Computed values

[PBEsol+D3(BJ)] Ga4Te2SeS in P3m1: ΔH_f = -0.40 eV/atom
[PET-OMat-S (machine-learned potential)] HfWN2 in P-6: ΔH_f = -1.01 eV/atom
[RPBE] Ni4SiGe in P-6m2: ΔH_f = -0.35 eV/atom
[PBE] CdLa2P2Te in P-6m2: ΔH_f = -1.02 eV/atom
[PBEsol+D3(BJ)] BeGeAs2 in R3m (remark: doubtful: it includes the strain energy of another functional's geometry): ΔH_f = -0.06 eV/atom
[SCAN] TiPtSi in Pnma (remark: doubtful: it includes the strain energy of another functional's geometry): ΔH_f = -1.20 eV/atom
[LAK] HfSiGe2 in P-4m2: ΔH_f = 0.40 eV/atom
[PBE+D3(BJ)] NbPtSe2Te2 in Pm: ΔH_f = -0.41 eV/atom